{"formula": "E-phase NiTiSi", "case": "+2.4% shear strain between [010] and [001]", "xc": "PET-OMat-S (machine-learned potential)", "energy relative to the unstrained cell [meV/atom]": 2.578, "shear stress [GPa]": 2.631}
{"formula": "Sn2RbCsO3", "sg": "R-3m", "case": "+1.2% shear strain between [1-100] and [0001]", "xc": "MACE-MPA-0+D3(BJ) (machine-learned potential)", "energy relative to the unstrained cell [meV/atom]": 0.112, "shear stress [GPa]": 0.115}
{"formula": "Zn6STe5", "sg": "P3m1", "case": "-1.5% biaxial strain in the (10-10) plane", "xc": "r2SCAN", "energy relative to the unstrained cell [meV/atom]": 4.072, "mean in-plane stress, positive in tension [GPa]": -1.552}
{"formula": "Cr2Ti2N3", "sg": "I4/mmm", "case": "+2.25% shear strain between [110] and [001]", "xc": "MACE-MPA-0 (machine-learned potential)", "energy relative to the unstrained cell [meV/atom]": 1.326, "shear stress [GPa]": 1.946}
{"formula": "Ni3Pt5Co2", "sg": "C2/m", "case": "+1.6% biaxial strain in the (001) plane, other dimensions held", "xc": "PBEsol", "remark": "doubtful", "energy relative to the unstrained cell [meV/atom]": 11.13}
{"formula": "CsHgN3O6", "sg": "R3", "case": "-4.5% biaxial strain in the (0001) plane, other dimensions held", "xc": "r2SCAN", "energy relative to the unstrained cell [meV/atom]": 18.43, "mean in-plane stress, positive in tension [GPa]": -4.198}
{"formula": "L10 FeNi", "case": "+3.38% shear strain between [100] and [001]", "xc": "EAM (force field)", "energy relative to the unstrained cell [meV/atom]": 12.18, "shear stress [GPa]": 11.14}
{"formula": "Ni4SiGe3", "sg": "Pm", "case": "-1.5% biaxial strain in the (010) plane", "xc": "PBEsol", "remark": "doubtful", "energy relative to the unstrained cell [meV/atom]": 3.524}